Simulation summary

Task: estimate the PBE+D3(BJ) result for Sn2BrI3 (P3m1).
Answer: calculated smallest direct gap 1.694 eV

Task: estimate the CHGNet 0.3.0 (machine-learned potential) result for CuAlCr4S8 (F-43m) (biaxial ε∥ = +0.75%, (001) plane).
Answer: elastic strain energy 0.447 meV/atom and mean in-plane normal stress in the tension-positive convention 0.539 GPa

Q: What does PBEsol give for CoNiSi4 (C2/m) (-2.4% uniaxial deformation along [100])?
A: The volume is 12.5 A^3/atom.

Task: estimate the PBE+D3 result for cinnabar-type HgTe (biaxial ε∥ = +0.75%, (0001) plane).
Answer: elastic strain energy 0.564 meV/atom and mean in-plane normal stress in the tension-positive convention 0.478 GPa

Task: estimate the PET-OMat-S (machine-learned potential) result for SnC3 (P-4m2).
Answer: K0 200 GPa

Q: What does PBEsol give for Pb3Ge3WO12 (R3) (biaxial ε∥ = -2%, (0001) plane)?
A: The elastic strain energy is 2.242 meV/atom and the mean in-plane normal stress in the tension-positive convention is -0.887 GPa.

Q: What does MACE-MPA-0 (machine-learned potential) give for HfTaNbC3 (P3m1)?
A: The volume is 11.6 A^3/atom.

Task: estimate the PBE result for Ti3W2VN6 (Amm2) (at p = 4 GPa).
Answer: calculated band gap 0.00 eV